DFT results

We ran DFT (LDA) on Zr₃Si₃N₈ (space group #146) and found that its ρ_calc is 4.869 g/cc, its mean nearest-neighbour distance is 1.802 Å, its lattice parameter a is 9.127 Å, its c is 6.664 Å and its Zr-site bond length averaged over the 4 nearest neighbours is 2.095 Å.
We ran DFT-PBEsol on Mg2Pb (space group Fm-3m) (-1% uniaxial strain along [110]) and found that its ρ_calc is 5.361 g/cc, its mean nearest-neighbour distance is 2.946 Å, its minimum first-shell coordination distance d_min of Mg is 2.946 Å, its longest Mg–X distance (X = first-shell neighbor) is 2.959 Å and its mean ε_trans is 0.262 %. When unstrained Mg2Pb (antifluorite, Fm-3m) is measured, the density is 5.1 g/cm³.